Formula, Method, Remark, Energy at the step's foot relative to the terrace [eV]
single Cu adatom at an A-type step on Cu(111) with Al in every other edge site, RPBE, the added element's arrangement is assumed, -0.623
single Rh adatom at a close-packed step of Ta(110), GGA-PBEsol, -, -0.639